Simulation summary

MoC (space group P6̄m2), Ir solute, rich limits set by the pure elements or spontaneous vacancies, ignoring other compounds / RPBE on r2SCAN geometries (remark: the same calculation in r2SCAN missed its lab check; may not be converged with the cell's size; this route is in doubt) / Mo-rich equilibrium activation enthalpy of diffusion via V_C, with its most stable site as the zero of energy 8.01 eV / Q (V_C mechanism, equilibrium, C-rich, from the most stable site) 9.11 eV